Simulation summary

Formula	Space group	Method	Remark	Magnetic moment [μB per atom]
Rb3OF	C2/c	DFT (r2SCAN)	-	0.00
SrCaGe	P4/nmm	DFT (r2SCAN)	-	0.00
La3Nd2Sn4	P21/c	r²SCAN+rVV10	4f moments left out; the magnetic order is undecided	0.08
Ba2MnGe2OS6	P-42_1m	DFT (r2SCAN)	-	0.00